Computed values

LiNbOS (Pmm2, #25), -1.6% uniaxial strain along [100]
functional: PBE
maximum distance from S to its first-shell neighbors: 2.398 Å
average transverse strain: 0.346 %